A15 V3Si | r²SCAN | cell parameter a: 4.682 Å [expt.: a = 4.712 Å]